CrCo2Zn2 (I4/mmm), neutral Co-on-Cr antisite, 25-atom cell, from the pure elements by BLYP (remark: doubtful: it includes the strain energy of another functional's geometry) -> formation energy 0.1 eV